1. AuRu(PO4)2 (P-1, no. 2): r2SCAN electrons per atom (filled shells, O 2p) 5.0, band centre from the valence band top (filled shells, O 2p) -4.57 eV
2. WC-type HfS: r2SCAN states at the Fermi level 0.057 per eV per atom
3. AgTeS2O8 (C2/m): r2SCAN+rVV10 nearest neighbours (S–O) 1.44 Å, nearest neighbours (Te–O) 2.22 Å, nearest neighbours (Ag–O) 2.49 Å
4. AgIBr5 (P-1, no. 2): r2SCAN+rVV10 volume 33.9 Å³/atom
5. LaSeF (P63/mmc, no. 194): r2SCAN+rVV10 formation energy -3.25 eV/atom
6. Mg3Ni2Al (Fd-3m, no. 227): r2SCAN mean Bader charge (Mg) 1.43 e, mean Bader charge (Ni) -2.72 e, mean Bader charge (Al) 1.16 e
7. NaHgIn (P-6m2): r2SCAN colour CIELAB (L*) 92, colour CIELAB (a*) -6, colour CIELAB (b*) 16, colour CIELAB (C*) 17
8. La3Mg4Ga4 (Immm, no. 71): r2SCAN field gradient Vzz (Mg) -0.57 ×10²¹ V/m², field gradient's asymmetry (Mg) 0.39, quadrupole coupling size (Mg) 2.74 MHz, highest NQR line (Mg) 0.799 MHz
9. Tl3UPu3Te8 (R-3m, no. 166): r2SCAN+rVV10 field gradient Vzz (Tl) -3.02 ×10²¹ V/m², field gradient's asymmetry (Tl) 0.18
10. Cs2CaCdBi2 (P-4m2, no. 115): r2SCAN+rVV10 gap slope with pressure 105 meV/GPa, theoretical gap slope with log volume -2.04 eV, theoretical least direct gap slope with log volume -2.58 eV, hydrostatic bulk modulus 19.4 GPa
11. NaLuRuH6 (F-43m, no. 216): r2SCAN mean Bader charge (Na) 0.83 e, mean Bader charge (Lu) 1.96 e, mean Bader charge (Ru) -0.03 e, mean Bader charge (H) -0.46 e
12. Y3Mg2C (Cmmm, no. 65): r2SCAN (remark: metallic, and in good metals electrons carry most of the heat) bulk over shear modulus 1.62, longitudinal sound speed 4.93 km/s, transverse sound speed 2.87 km/s, mean sound speed 3.19 km/s, Debye temperature 325 K, minimum lattice thermal conductivity 0.70 W/(m K)
13. RbPuTe2 (R-3m, no. 166): r2SCAN+rVV10 shifted to the HSE06 gap theoretical onset above band gap 0.76 eV, onset of direct absorption at 10 per μm 2.36 eV, direct absorption at 589 nm 0.45 per μm, efficiency of an ideal solar cell 0.5 μm thick by direct absorption 11.9 %
14. Sr2Ag2BiP (P3m1, no. 156): HSE06 theoretical band gap with spin-orbit coupling 0.00 eV
15. Ti2VNi9 (P4/mmm, no. 123): r2SCAN mean Bader charge (Ti) 1.46 e, mean Bader charge (V) 1.14 e, mean Bader charge (Ni) -0.45 e
16. RbK2CeBr6 (P21/c, no. 14): r2SCAN+U nearest neighbours (Ce–Br) 2.90 Å, nearest neighbours (K–Br) 3.30 Å, nearest neighbours (Rb–Br) 3.30 Å
17. Zn3CoO4 (Pmn21): r2SCAN+U shifted to the HSE06 gap refractive index at 589 nm (along a) 2.09, refractive index at 589 nm (along b) 2.10, refractive index at 589 nm (along c) 2.10
18. La2Pt4AuP3 (P-4m2, no. 115): r2SCAN states at the Fermi level 0.50 per eV per atom
19. Ba3Sr2Mg3 (Immm, no. 71): r2SCAN plasma frequency 2.37 eV, rms Fermi velocity 3.96 ×10⁵ m/s, resistivity times mean free path 37.2 ×10⁻¹⁶ Ω m², lowest plasma frequency 1.70 eV, highest plasma frequency 3.09 eV, resistivity times mean free path along best axis 23.8 ×10⁻¹⁶ Ω m²
20. Tl2Co3ScF12 (C2/m, no. 12): r2SCAN+U mean Bader basin volume (Tl) 34.7 Å³, mean Bader basin volume (Co) 8.3 Å³, mean Bader basin volume (Sc) 8.1 Å³, mean Bader basin volume (F) 15.0 Å³
21. BaMgVF7 (P21/c, no. 14): r2SCAN+U shear modulus 33.0 GPa, Young's modulus 84.1 GPa, Poisson ratio 0.28, density 4.39 g/cm³, hydrostatic bulk modulus 62.0 GPa, universal anisotropy index 0.49
22. ScCrO2Cl2 (Pmm2, no. 25): r2SCAN+U+rVV10 magnetic moment 0.50 μB/atom
23. CsH2ICl8 (P-1, no. 2): HSE06 theoretical band gap 3.04 eV
24. FePt (Pmma, no. 51): r2SCAN elastic constant (C44) 41.9 GPa, elastic constant (C55) 54.1 GPa, elastic constant (C66) 63.6 GPa
25. Sc3FeSn3 (C2/m, no. 12): r2SCAN field gradient Vzz (Fe) 2.04 ×10²¹ V/m², field gradient's asymmetry (Fe) 0.27
26. AgSnSbTe3 (P21/m, no. 11): r2SCAN+rVV10 nearest neighbours (Ag–Te) 2.80 Å, nearest neighbours (Sb–Te) 2.89 Å, nearest neighbours (Sn–Te) 3.12 Å
27. Lu3Mn3Ga2Si (P-62m, no. 189): r2SCAN interband ε2 (3 eV) 11, interband ε2 (5 eV) 7.7
28. La4Cd3In (R-3m, no. 166): r2SCAN plasma frequency 3.12 eV, rms Fermi velocity 3.44 ×10⁵ m/s, resistivity times mean free path 20.4 ×10⁻¹⁶ Ω m², lowest plasma frequency 3.06 eV, highest plasma frequency 3.23 eV, resistivity times mean free path along best axis 19.0 ×10⁻¹⁶ Ω m²
29. CuNiTe3 (Cmc21, no. 36): HSE06 sizes of the largest moments within atomic spheres (Ni) 1.08 μB
30. ordered Sr0.5Ca0.5Ag (P4/mmm, no. 123): r2SCAN wavelength (dip in reflectance) 670 nm, reflectance (dip in reflectance) 45 %
31. CaCu2Al5 (Immm, no. 71): r2SCAN absorption of a small sphere in water (400 to 700 nm) 8.4 μm²/μm³, absorption of a small sphere in water (700 to 1350 nm) 4.7 μm²/μm³
32. Zr3TeI7 (P3m1, no. 156): r2SCAN+rVV10 hole mass (in the ab plane) 9.3 m_e, hole mass (along c) 5.7 m_e